{"compound": "BiSbTe₃", "space_group": "P2/m", "system": "platinum at an interstitial site, chemically ordered alloy", "method": "DD-RSH-CAM", "remark": "a lower state may be missing; a further charge may be stable; this method missed its lab check", "only stable charge state q [e]": 0.00}
{"compound": "MgZn7Se8", "space_group": "F-43m", "system": "Te on Se's site, an ordered alloy, on the 16e site with 4 Zn neighbours at a mean 2.47 Å", "method": "DD-RSH-CAM", "only stable charge state q [e]": 0.00}
{"compound": "sphalerite zinc telluride", "system": "potassium at an interstitial site", "method": "r²SCAN+rVV10 with HSE06 band edges", "remark": "the carriers may be the host's own; a lower state may be missing; a further charge may be stable", "only stable charge state q [e]": 1}
{"compound": "bixbyite In2O3", "space_group": "Ia-3", "system": "Y on In's site, on the 24d site with 6 O neighbours at a mean 2.19 Å", "method": "DD-RSH-CAM", "remark": "a further charge may be stable", "only stable charge state q [e]": 0.00}
{"compound": "AlGa₇As₈", "space_group": "F-43m", "system": "substitutional nitrogen impurity at the arsenic site, ordered alloy, 16e site, first shell of 1 Al and 3 Ga atoms, mean neighbour distance 2.45 Å", "method": "DD-RSH-CAM", "only stable charge state q [e]": 0.00}